Calculated properties

aqueous [Ni(C2H6NO)(H2O)4]⁺, octahedral, triplet, ligand bound by 1 alcohol O and 1 amine N; ligand, in any protonation state: ethanolamine by B3LYP-D4/C-PCM with no outer waters => bond length from Ni to the ligand's alcohol O 1.992 Å, bond length from Ni to the ligand's amine N 2.080 Å, shortest bond length from Ni to water 2.141 Å, longest bond length from Ni to water 2.151 Å